{"formula": "a-InGaZnO4 (cooling rate 3 K/ps)", "case": "O atom (bonded to 2 Ga and 1 Zn; to 2 In, 1 Ga and 1 Zn without the defect; 1.83 Å from the defect) at an O vacancy holding one H (charge -1; as H on metal; the missing O was bonded to 1 In, 1 Ga and 2 Zn; nearest metals Zn at 1.6 Å, Zn at 1.9 Å, Ga at 2.2 Å, In at 2.6 Å and Ga at 3.0 Å)", "xc": "r²SCAN", "remark": "such values missed their lab check; a learned potential made the glass; metals trap two of the electrons, and in HSE06 such forms are almost never as stable as charge +1; the sign means little, as η is near 1", "NQCC C_Q for ¹⁷O [MHz]": 2.98, "EFG asymmetry parameter η": 0.90}